First-principles data

Au3Ag2BiIn2 (Fmmm) | PBEsol | mean interatomic distance between bismuth and its 12 nearest neighbouring atoms: 3.175 angstrom